Computed values

| Crystal | Case | Functional | Remark | Energy of the exchange reaction between the bare film and HF, evolving H₂O, per O replaced by 2 F (negative if exothermic) [eV] | Ionization potential change ΔI compared with the bare slab (bulk valence band top to vacuum level, both faces averaged) [eV] |
|---|---|---|---|---|---|
| a free-standing (100) film of 6 cation layers cut from polar orthorhombic (Pca21) HfO2 | polar axis c, with 1 × (O replaced by 2 F) on each face per 25 Å² cell | r2SCAN+rVV10 | not checked against measurements; the bare film is only metastable | -2.808 | 0.26 |